DFT results

Compound; Symmetry; Method; Total magnetic moment per atom [Bohr magnetons per atom]
trigonal Th2N2S; P-3m1, #164; r2SCAN+rVV10; 0.00